formula, space group, theory, result
NbCaSr2O6, C2/m, HSE, magnitude of the largest O magnetic moment within atomic spheres 0.26 Bohr magnetons
PbAg2K3F9, P-3m1, r²SCAN, orbital-resolved DOS at E_F for Ag 4d (eV⁻¹ per Ag atom) 1.15; orbital-resolved DOS at E_F for Pb 6s (eV⁻¹ per Pb atom) 0.21; orbital-resolved DOS at E_F for Pb 6p (eV⁻¹ per Pb atom) 0.026; orbital-resolved DOS at E_F for F 2p (eV⁻¹ per F atom) 0.17
BaUHfS6, P-31c, r2SCAN+rVV10, zz component of the Ba electric-field-gradient tensor in its principal axis system -1.17 ×10²¹ V/m²; EFG asymmetry parameter η at the Ba site 0.00; Ba NQCC (absolute value) 6.67 MHz; highest Ba NQR frequency 3.34 MHz; zz component of the U electric-field-gradient tensor in its principal axis system -9.01 ×10²¹ V/m²; EFG asymmetry parameter η at the U site 0.00
Ta4CN, C2/m, r²SCAN, average QTAIM charge of Ta 0.96 e; average QTAIM charge of C -2.02 e; average QTAIM charge of N -1.84 e
GaAu3Y4, Pmm2, r²SCAN, G 21.8 GPa; elastic modulus (E) 60.1 GPa; Poisson ratio 0.38; theoretical density 8.86 g cm⁻³; modulus of hydrostatic compression 83.3 GPa; universal elastic anisotropy index 7.9
Co2GeP, P2_1/c, r²SCAN, perceptual lightness L* 76; a* value 2; b* (CIELAB color) 7; CIELAB chroma C* 7
Be8Na6O11, P-1, r2SCAN shifted to the HSE06 gap, lowest photon energy with direct absorption coefficient α_dir ≥ 1 μm⁻¹ 5.70 eV; theoretical absorption onset relative to the band gap 0.36 eV; lowest photon energy with direct absorption coefficient α_dir ≥ 10 μm⁻¹ 6.71 eV; direct contribution to the absorption coefficient at 589 nm 0.00 per μm; ideal solar cell efficiency for a 0.5 μm thick absorber with direct absorption only 0.0 %
Sn2ZnIr2, Immm, r²SCAN, unscreened Drude ħω_p 5.43 eV; lowest principal unscreened plasma frequency 4.79 eV; energy of the lowest-lying plasmon 14.83 eV; negative of the ratio of the real to the imaginary part of the permittivity at 633 nm 0.29; fraction of incident sunlight absorbed by an opaque specimen 43 %; visible light transmittance of a 10 nm film 42 %
Al7CdBa2, P-4m2, r²SCAN, ΔE_f -0.28 eV atom⁻¹
TiPdO4, I4_1md, r²SCAN, theoretical energy gap 0.84 eV
WCrIr2, Pmm2, r²SCAN, C44 133 GPa; C55 139 GPa; C66 158 GPa
Pd2Ni3Fe3, Pmmm, r²SCAN, average QTAIM charge of Fe 0.51 e; average QTAIM charge of Ni -0.08 e; average QTAIM charge of Pd -0.66 e
Pt9NiTa2, P4/mmm, r²SCAN, bulk elastic modulus 258 GPa
VCdRbF6, Imma, r2SCAN+U shifted to the HSE06 gap, a-axis refractive index at 589 nm 1.53; refractive index n_b at 589 nm 1.49; RI at 589 nm (along c) 1.53
CuCo4Hf5, P4/mmm, r²SCAN, minimum Hf–Co interatomic distance 2.74 Å; minimum Hf–Cu interatomic distance 2.79 Å
Ga3Zn3Ti, R-3m, r²SCAN, zz component of the Ti electric-field-gradient tensor in its principal axis system 0.34 ×10²¹ V/m²; EFG asymmetry parameter η at the Ti site 0.00; Ti NQCC (absolute value) 2.05 MHz; highest Ti NQR frequency 0.440 MHz; zz component of the Zn electric-field-gradient tensor in its principal axis system -7.82 ×10²¹ V/m²; EFG asymmetry parameter η at the Zn site 0.48
Mg2Ir, I4/mmm, r²SCAN, bulk resistivity times mean free path along the axis where the product is largest 16.2 ×10⁻¹⁶ Ω m²
PdTeSe3, P-1, r2SCAN+rVV10, C24 2.4 GPa; C25 4.3 GPa; C26 0.7 GPa; C34 -1.1 GPa; C35 7.3 GPa; C36 0.8 GPa
SnSbF5, Cc, r²SCAN, C46 2.0 GPa
Co3Fe5, P4/mmm, r2SCAN + SOC, MAE/V -0.059 MJ/m³; MAE -0.0042 meV per magnetic atom; spin magnetization 2.51 T
HgNaSb, P6_3mc, r2SCAN+rVV10, fraction of incident sunlight absorbed by an opaque specimen 52 %; visible light transmittance of a 10 nm film 18 %; width of the hyperbolic region 0.00 eV; average interband ε₂ between 800 and 2500 nm 9.5
UCe2Ca3N6, C2/m, r²SCAN, net magnetization 0.00 μB per atom
AuPd8Te2, C2/m, r²SCAN, average interband ε₂ between 800 and 2500 nm 45
Au8Ta, I4/mmm, r²SCAN, DOS at E_F 0.39 per eV per atom